Crystal; Case; Theory; Remark; s-projected atomic spin population (PAW sphere) [electrons]; p-electron spin moment of the atom within its PAW sphere [electrons]; d spin density integrated over the atom's PAW sphere [electrons]
low-density a-InGaZnO4 model with ρ = 5.24 g·cm⁻³; "Ga atom (neighbours O at 1.80, 1.83, 1.85 and 1.86 Å; nearest metal In at 2.98 Å; 4.4 Å from the defect) at an O vacancy (charge +1; the missing O was bonded to 2 Ga and 1 Zn; nearest metals Ga at 1.8 Å, Zn at 2.1 Å, Ga at 2.7 Å, Zn at 3.1 Å and Zn at 3.6 Å)"; HSE06 on r2SCAN geometries; "a learned potential made the glass; this form is never the stable one in HSE06"; 0.003; 0.003; 0.001